| Compound | System | Method | Remark | Theoretical lowest minority-spin in-gap impurity band centre, E − E_VBM [eV] | Theoretical E_min(IB, minority spin) − E_VBM for the lowest in-gap impurity band [eV] | Theoretical top of the lowest impurity band in the minority-spin channel in the band gap, measured from the valence band maximum [eV] | Electron filling of the lowest-energy minority-spin impurity band in the bandgap [%] | Mg weight of the lowest minority-spin impurity band in the band gap [%] | Lowest minority-spin in-gap IB weight on Mg's neighbors [%] |
|---|---|---|---|---|---|---|---|---|---|
| Si (Fd-3m) with Mg on 3.12% of the Si sites (1.5×10²¹ cm⁻³) | periodic array of neutral dopants, at the undoped r2SCAN lattice, no spin-orbit coupling | HSE06 on r²SCAN geometries | not checked against measurements; its carriers are neither clearly free nor bound; the valence band edge is ill-defined | 0.15 | -0.13 | 0.90 | 75 | 7 | 44 |